Q: What does r2SCAN meta-GGA give for LaAu₆Si₂ in #123?
A: The calculated band gap is 0.00 eV.